Calculated properties

GaCl adsorbed on bare Cu(111) (coverage 1.14 per nm², intact) was studied in RPBE, where its shortest bond from adsorbate Ga to surface Cu equals 2.47 Å.